Simulation summary

## Mo₂SSe₃ [Cm, monoclinic], 2D form, 3-layer
optB88-vdW results
cleavage energy: 0.5 J/m²